Fe₄S₃ in I4/mmm, #139 / r²SCAN+rVV10 / total magnetic moment per atom 0.0 μB per atom
Mn₃Cu₄Si in P6̄m2, #187 / DFT (r2SCAN) / total magnetic moment per atom 0.0 μB per atom
CoRhZrTe6 in P21/m / r²SCAN+rVV10 (remark: the magnetic order is undecided) / total magnetic moment per atom 0.1 μB per atom
NaBaHgSb in P4/nmm, #129 / DFT (r2SCAN) / total magnetic moment per atom 0.0 μB per atom
Al₂RhSe₅ in C2/m, #12 / r²SCAN+rVV10 / total magnetic moment per atom 0.0 μB per atom
MoBC in P6₃mc, #186 / DFT (r2SCAN) / total magnetic moment per atom 0.0 μB per atom
BaB₂O₄ (BBO) in R3c, #161 / DFT (r2SCAN) / total magnetic moment per atom 0.0 μB per atom
Co₃Se₄ (tricobalt tetraselenide) in C2/c, #15 / DFT (r2SCAN) / total magnetic moment per atom 0.0 μB per atom
LiCr₂NbVO₈ in Cc, #9 / r²SCAN+U (remark: the magnetic order is undecided) / total magnetic moment per atom 0.0 μB per atom
Y₂NiSiO₆ in I4̄2d, #122 / r²SCAN+U (remark: the magnetic order is undecided) / total magnetic moment per atom 0.0 μB per atom
B₁₇C₅ in C2, #5 / DFT (r2SCAN) / total magnetic moment per atom 0.0 μB per atom
RuSiO₅ in P4/nmm, #129 / r²SCAN+rVV10 / total magnetic moment per atom 0.0 μB per atom
TbCrMo5S8 in P1 / DFT (r2SCAN) (remark: 4f moments left out) / total magnetic moment per atom 0.0 μB per atom
CaMoO₃ in P1̄, #2 / r²SCAN+rVV10 / total magnetic moment per atom 0.0 μB per atom
V₂WO₇ in Imm2, #44 / r²SCAN+U+rVV10 / total magnetic moment per atom 0.0 μB per atom
CdAl2SnAs4 in I-4 / r²SCAN+rVV10 / total magnetic moment per atom 0.0 μB per atom